- diamond-cubic germanium, substitutional mercury (HgGe), at the measured lattice, charge 0, spin 1, about C3v symmetry, nucleus: Ge with 4 Ge at 2.42 to 2.45 Å, 4.1 Å from the atom with the most spin, mean of 3 alike: hybrid DFT (HSE06) (remark: the ground state is unsure; probably depends on the cell's size; sensitive to the k-mesh; the isotropic part lacks core polarization) ⁷³Ge A-tensor principal component with the smallest absolute value 0.82 MHz, ⁷³Ge A-tensor principal component (second largest in magnitude) 1.40 MHz, ⁷³Ge principal hyperfine coupling constant (largest in magnitude) 1.82 MHz